First-principles data

[r2SCAN meta-GGA] V₂Ga₃Al₄ in C2/m: free-carrier plasma energy without interband screening = 2.37 eV, lowest unscreened intraband plasma energy over electric-field directions = 2.15 eV, lowest plasmon energy = 16.86 eV, solar energy absorption of an opaque layer = 44 %, visible transmittance T_vis at a film thickness of 10 nm = 13 %, hyperbolic spectral bandwidth Δ(ħω) = 0.00 eV
[r2SCAN meta-GGA] Mg₂Pd₃Cu in P4/mmm: free-carrier plasma energy without interband screening = 5.34 eV, lowest unscreened intraband plasma energy over electric-field directions = 4.60 eV, plasmonic FOM (−Re ε/Im ε) at 633 nm = 0.71, solar energy absorption of an opaque layer = 32 %, visible transmittance T_vis at a film thickness of 10 nm = 32 %, hyperbolic spectral bandwidth Δ(ħω) = 0.00 eV
[r2SCAN meta-GGA] CaRh₂PdGa₄ in R3̄m: free-carrier plasma energy without interband screening = 4.54 eV, lowest unscreened intraband plasma energy over electric-field directions = 2.31 eV, lowest plasmon energy = 13.98 eV, plasmonic FOM (−Re ε/Im ε) at 633 nm = 0.54, solar energy absorption of an opaque layer = 39 %, visible transmittance T_vis at a film thickness of 10 nm = 36 %
[r2SCAN meta-GGA] BiCrS2 in R-3m: free-carrier plasma energy without interband screening = 4.87 eV, lowest unscreened intraband plasma energy over electric-field directions = 0.75 eV, lowest plasmon energy = 7.04 eV, solar energy absorption of an opaque layer = 50 %, visible transmittance T_vis at a film thickness of 10 nm = 33 %, hyperbolic spectral bandwidth Δ(ħω) = 1.00 eV
[r2SCAN meta-GGA] Pd₄Zn₃ in R3̄: free-carrier plasma energy without interband screening = 4.98 eV, lowest unscreened intraband plasma energy over electric-field directions = 4.36 eV, plasmonic FOM (−Re ε/Im ε) at 633 nm = 0.43, solar energy absorption of an opaque layer = 35 %, visible transmittance T_vis at a film thickness of 10 nm = 31 %, hyperbolic spectral bandwidth Δ(ħω) = 0.00 eV
[r2SCAN meta-GGA] ScAuAl in P6̄2c: free-carrier plasma energy without interband screening = 2.95 eV, lowest unscreened intraband plasma energy over electric-field directions = 2.01 eV, lowest plasmon energy = 12.70 eV, plasmonic FOM (−Re ε/Im ε) at 633 nm = 0.01, solar energy absorption of an opaque layer = 42 %, visible transmittance T_vis at a film thickness of 10 nm = 22 %
[r2SCAN meta-GGA] LaPdPtZn₂ in Imm2: free-carrier plasma energy without interband screening = 4.29 eV, lowest unscreened intraband plasma energy over electric-field directions = 3.75 eV, lowest plasmon energy = 11.90 eV, plasmonic FOM (−Re ε/Im ε) at 633 nm = 0.32, solar energy absorption of an opaque layer = 37 %, visible transmittance T_vis at a film thickness of 10 nm = 33 %
[r2SCAN meta-GGA] La₂Pd₅Ga₄ in Fmmm: free-carrier plasma energy without interband screening = 3.11 eV, lowest unscreened intraband plasma energy over electric-field directions = 2.81 eV, lowest plasmon energy = 12.46 eV, plasmonic FOM (−Re ε/Im ε) at 633 nm = 0.30, solar energy absorption of an opaque layer = 41 %, visible transmittance T_vis at a film thickness of 10 nm = 37 %
[r2SCAN meta-GGA] Pt₂As in C2/m: free-carrier plasma energy without interband screening = 5.23 eV, lowest unscreened intraband plasma energy over electric-field directions = 4.14 eV, lowest plasmon energy = 19.45 eV, plasmonic FOM (−Re ε/Im ε) at 633 nm = 0.28, solar energy absorption of an opaque layer = 37 %, visible transmittance T_vis at a film thickness of 10 nm = 25 %
[r2SCAN meta-GGA] Ca2MgCu2 in C2/c: free-carrier plasma energy without interband screening = 4.35 eV, lowest unscreened intraband plasma energy over electric-field directions = 4.11 eV, lowest plasmon energy = 10.49 eV, plasmonic FOM (−Re ε/Im ε) at 633 nm = 1.9, solar energy absorption of an opaque layer = 22 %, visible transmittance T_vis at a film thickness of 10 nm = 47 %
[r2SCAN meta-GGA] Sc₃AuZn₂ in P4/mmm: free-carrier plasma energy without interband screening = 4.18 eV, lowest unscreened intraband plasma energy over electric-field directions = 3.80 eV, lowest plasmon energy = 12.81 eV, plasmonic FOM (−Re ε/Im ε) at 633 nm = 0.01, solar energy absorption of an opaque layer = 47 %, visible transmittance T_vis at a film thickness of 10 nm = 35 %
[r2SCAN meta-GGA] TiTa₂W₈ in C2/m: free-carrier plasma energy without interband screening = 5.95 eV, lowest unscreened intraband plasma energy over electric-field directions = 5.39 eV, lowest plasmon energy = 15.45 eV, plasmonic FOM (−Re ε/Im ε) at 633 nm = 0.06, solar energy absorption of an opaque layer = 37 %, visible transmittance T_vis at a film thickness of 10 nm = 20 %